Computed values

[r²SCAN] GaAs (F-43m) with Hf replacing 3.12% of the Ga atoms (6.9×10²⁰ cm⁻³), periodic neutral impurities, r2SCAN lattice of the undoped host, spin-orbit coupling neglected (remark: not checked against measurements; dopant states pin the Fermi level, so the carrier count is an estimate): mean energy of the second-lowest majority-spin Hf d level in the conduction band (above the valence band edge) = 2.07 eV, bottom of the second-lowest majority-spin Hf d level in the conduction band (above the valence band edge) = 1.76 eV, top of the second-lowest majority-spin Hf d level in the conduction band (above the valence band edge) = 2.23 eV, filling of the second-lowest majority-spin Hf d level in the conduction band = 0.0 %, share on Hf of the second-lowest majority-spin Hf d level in the conduction band = 29 %